1. gaseous SI2, name: sulfur diiodide: ωB97M-V//ωB97X-D3(BJ) (remark: not checked against measurements) IE_v 8.77 eV, VEA 1.26 eV, adiabatic electron affinity 2.18 eV, vertical detachment energy of the anion 3.02 eV
2. diamond (carbon), substitutional O atom paired with a substitutional O atom, charge -2, atom: C with 1 O at 1.36 Å and 3 C at 1.51 to 1.58 Å, 1.4 Å from the defect: PBEsol ΔSCF on r2SCAN geometries (remark: such values missed their lab check) C 1s XPS chemical shift relative to the defect-free host -0.25 eV
3. low-density non-crystalline InGaZnO$_{4}$ (mass density 4.75 g/cm³), O atom (bonded to 1 In, 1 Ga and 1 Zn; 3.51 Å from the defect) at interstitial H (charge -1; as H on metal; nearest metals Ga at 1.6 Å, In at 2.9 Å, Zn at 2.9 Å, In at 3.1 Å and Zn at 3.1 Å): LAK on r2SCAN geometries (remark: such values missed their lab check; a learned potential made the glass; the structure isn't a minimum in HSE06; usually not the lowest form at this charge; includes a lasting rearrangement of the glass) ¹⁷O NMR quadrupolar coupling parameter C_Q 4.64 MHz
4. SiO$_{2}$/4H-SiC(11$\bar{2}$0) system with nitrogen incorporation, C dangling bond (backed by three Si) (charge 0; spin moment 1 μB; 0.8 Å into the 4H-SiC from the interface; nearest its centre are C at 0.0 Å, Si at 1.8 Å and Si at 1.8 Å) in a stack: PBEsol on HSE06 geometries (remark: atoms' shifts narrowly missed their lab check; one small model of the interface) defect-induced C 1s core-level binding-energy shift without final-state effects, for an individual atom 3.0 Å from the defect centre 0.01 eV, defect-induced N 1s core-level binding-energy shift without final-state effects, for an individual atom 3.1 Å from the defect centre -0.01 eV, defect-induced C 1s core-level binding-energy shift without final-state effects, for an individual atom 3.1 Å from the defect centre 0.02 eV, defect-induced Si 2p core-level binding-energy shift without final-state effects, for an individual atom 3.3 Å from the defect centre -0.01 eV, defect-induced O 1s core-level binding-energy shift without final-state effects, for an individual atom 3.4 Å from the defect centre -0.06 eV, defect-induced Si 2p BE shift without final-state effects (mean of 2 atoms 3.4 Å from the defect center) 0.01 eV
5. clean Ge(001)-2x1, reaction 2 Sb (top layer) → Sb2(g) + a dimer vacancy (desorption of a group V dimer) at the two atoms of one dimer (bare Sb and bare Sb), 2.56 nm² cell: r2SCAN+rVV10 (remark: not checked against measurements) reaction energy to the separated products 5.36 eV
6. the reaction Ti(CH3CH(CH3)O)* → Ti* + CH3CH(CH3)O* on Al-terminated Al3Ti(110): optB88-vdW//rev-vdW-DF2 (remark: this method puts whole depositions too far uphill) reaction energy for separately adsorbed reactants and products 0.62 eV
7. bare Cu(111), ordered monolayer of the phosphonic acid C18H39O3P (R-PO(OH)2 → RPO3* + H2, R = octadecyl), 5.21 molecules per nm², 2 per cell: rev-vdW-DF2 (remark: not checked against measurements; includes a rearrangement of the surface) SAM formation energy per molecule vs the unfunctionalized surface and gas-phase precursor (negative if exothermic) -1.80 eV, area-normalised energy of reaction between the uncoated substrate and the vapour (negative when exothermic) -9.4 eV/nm²
8. h-BN monolayer, free-standing, with a 21.8° tilt grain boundary of 5- and 7-membered rings with like-atom B-B bonds, and one Cd atom, where it lands from above, in a periodic sheet of 96 atoms: HSE06+rVV10 on r2SCAN+rVV10 geometries (remark: the cell has a second, opposite boundary) absolute HOMO level on the vacuum scale, atom side -5.62 eV, lowest unoccupied molecular orbital (LUMO) energy with respect to the vacuum on the atom's side of the sheet -2.08 eV
9. Mn impurity at the Mo(110)/bcc-Ta(110) coincidence-site-lattice interface, one solute atom per 0.63 nm², matched at 9:8 surface cells, rotated by 19.5°, Ta strained by 1.1% and 1.1%: r2SCAN (remark: not checked against measurements; an idealized interface, with no sites tried inside the Ta; an atom of the conductor has entered the other material) lowest segregation energy, referenced to a substitutional site in bulk Mo (negative values favour segregation) -0.21 eV
10. W replacing Si at the (211) twin in C11b-structured WSi$_{2}$, one antisite atom per 0.85 nm²: PBEsol (remark: not checked against measurements) Rice-Wang strengthening energy per antisite atom (positive = strengthening, negative = embrittling), antisite atom at its most stable site on either fracture surface 0.31 eV
11. amorphous WO$_{3}$ with 4.1 OH/nm² (model of the native oxide on W), reaction Hf(NMe2)4 → HfC8H24N4(H2)* (in which the surface's O-H bond parts, with what it took from the surface in brackets; Hf(NMe2)4 = tetrakis(dimethylamido)hafnium) at a full inhibitor layer of trimethoxy(propyl)silane (bound by Si(nPr)(OMe)3 + H* → SiC5H13O2* + CH4O; 2.0 per nm²), less one molecule per cell,, 1.46 nm² cell, gas at 10 Pa: transition-state theory on HSE06-D3(BJ)//r2SCAN+rVV10 (remark: not checked against measurements; from a constrained structure, not a true saddle; one patch of a glass that a learned potential made; with estimated vibrations) log10 of the forward rate constant from the adsorbed state (s⁻¹) at 250 °C -29.1
12. a-SiCN:H (21 at.% H, Si$_{46}$N$_{32}$C$_{26}$H$_{28}$), reaction Si-C + H2O → Si-OH + H-C of one molecule with one Si-C bond, at one 1.92 Å bond picked as typical, with the attacked Si bonded to 1 H, 1 N and 2 C, and the leaving C to 4 Si at angles of 97°, 111° and 119° to the bond, at the transition state: r2SCAN+rVV10 (remark: the glass is a bond-switching model) net Bader charge of the silicon atom under attack 2.90 e, net Bader charge on the departing C -2.52 e, Bader charge of the molecule-derived O -1.37 e, transferred-H Bader charge 0.46 e
13. amorphous Si3N4 with 4.3 NH2 and 4.3 NH per nm², reaction N-H* + Hf(NO3)4 → N-Hf(NO3)3* + HNO3 at a full inhibitor layer of acetic acid (bound by AcOH + NH2* → C2H3O2* + NH3; 4.3 per nm²), less one molecule per cell,, 1.16 nm² cell, gas at 10 Pa: transition-state theory on optB88-vdW//r2SCAN+rVV10 (remark: not checked against measurements; its edge-sharing tetrahedra may be unusually reactive; one patch of a glass that a learned potential made; the slab has a lower form; with estimated vibrations) E$_{a}$(from adsorbed state, 250 °C) in the Arrhenius rate law 1.30 eV, log10 of the forward rate constant from the adsorbed state (s⁻¹) at 250 °C 0.6, log10 k$_{r}$ (reverse reaction, k$_{r}$ in s⁻¹) at 250 °C 4.9, activation energy from the local Arrhenius slope for gaseous product desorption at 250 °C 0.56 eV, 250 °C desorption rate constant of the gaseous product, as log10(k/s⁻¹) 11.5, decadic logarithm of the reaction probability per incident molecule at 250 °C -5.6
14. Mo(NH$_{3}$)F$_{2}$* dissociation to MoF$_{2}$* + NH$_{3}$* on β-Mo$_{2}$N(001) (Mo/N termination): harmonic transition-state theory on optB88-vdW//rev-vdW-DF2 (remark: the same calculation in rev-vdW-DF2 missed its lab check on barriers; the program warned about an electronic state) log₁₀(k_−1/s⁻¹), reverse step, per site with θ = 1 for each reacting adsorbate, T = 300 °C 6.2
15. H interstitial in amorphous In-Ga-Zn-O (In:Ga:Zn = 2:2:1), 168-atom sample no. 1, Fermi level at the conduction band minimum, against ½H2: HISS (remark: a learned potential made the glass; not checked against measurements; includes a lasting rearrangement of the glass) lowest formation energy over all sites for a hydroxyl next to two trapped electrons at charge -1 0.43 eV
16. the gas-phase dissociation InCl2(OH2) → InCl(OH2) + Cl: PBE0-D3(BJ)//ωB97X-D3(BJ) (remark: not checked against measurements) BDE(0 K) 2.15 eV
17. oxygen vacancy near the a-HfO$_{2}$/a-InGa$_{3}$Zn$_{2}$O$_{8}$ interface, 0.2 Å into the amorphous HfO2 from interface 1, total charge +2, reaction: H in the O vacancy + H on a nearby anion → the vacancy + H2: r2SCAN (remark: one path at one site in one model; the reactants have a lower arrangement; not checked against measurements) energy barrier from the initial state to the transition state 0.24 eV
18. the gas-phase reaction Si(OiPr)4 → SiH(OiPr)3 + Me2CO: r2SCAN-D4//PBE0-D3(BJ) (remark: not checked against measurements) heat of reaction at 298 K (ΔH, negative if exothermic) 174.3 kJ/mol
19. clean Ru(0001) surface, band of the antisymmetric deformation of CH3 bonded to N (mixed with the umbrella of CH3 bonded to N; the higher in wavenumber of 2 such; 15 modes per cell) at the reacting site after the step Hf(NMe2)4 → Hf(NMe2)3* + NMe2*, 1.0 nm² cell: PBEsol (remark: such values missed their lab check in r2SCAN+rVV10; the product may have lower forms) harmonic freq. (intensity-weighted avg.) 1408 cm^-1
20. HfZrO$_{4}$ (hafnium zirconate) (space group Pc), Co substituting for Hf, net spin 2 μB at charge +1 and 3 μB at charge 0, in a metastable form at charge 0: HISS (remark: the same atoms are lower as another defect; a lower electronic state was found; this method missed its lab check) ε(+/0) − E$_{v}$ 1.29 eV, donor ionization energy (+/0) 5.21 eV
21. amorphous SiO2 with 4.1 OH per nm², band of the antisymmetric C-H stretch of CH3 bonded to N (mixed with the antisymmetric C-H stretch of CH3 bonded to Si; the lower in wavenumber of 2 such; one mode per cell) at the reacting site before the step O-H* + O-SiMe2(NMe2)* → (O)2SiMe2* + HNMe2 (earlier: SiMe2(NMe2)2 binds at O-H and loses NMe2 as HNMe2), 1.5 nm² cell: rev-vdW-DF2 (remark: such values missed their lab check in r2SCAN+rVV10; one small patch, and a learned potential made the glass) harmonic wavenumber 3013 cm^-1
22. wurtzite-structure GaN containing 4.17 at.% magnesium and 4.17 at.% silicon relative to total cations, stress-free, one quasi-random Ga44Mg2Si2N48 cell: HSE06 (remark: the same calculation in r2SCAN+rVV10 missed its lab check) high-frequency relative permittivity ε$_{∞}$ perpendicular to c 5.00, electronic contribution-only relative permittivity ε$_{∞}$,33, 3 ∥ c 5.14
23. InP (indium monophosphide) (space group F$\bar{4}$3m), in biaxial tension in (110), equal strains in the plane, free along its normal: r2SCAN volume strain ε$_{V}$ at 0.8% in-plane biaxial strain 1.1 %, volume strain ε$_{V}$ at 2% in-plane biaxial strain 2.7 %, volume strain ε$_{V}$ at 4% in-plane biaxial strain 5.6 %, volume strain ε$_{V}$ at 6% in-plane biaxial strain 8.8 %, volume strain ε$_{V}$ at 8% in-plane biaxial strain 12.2 %, volume strain ε$_{V}$ at 10% in-plane biaxial strain 15.7 %
24. elementary step CoH(PF$_{3}$)$_{2}$* → CoH(PF$_{3}$)* + PF$_{3}$* on CoSi(100) with mixed Co/Si termination: rev-vdW-DF2 (remark: this method puts whole depositions too far uphill) reaction energy for separately adsorbed reactants and products -0.28 eV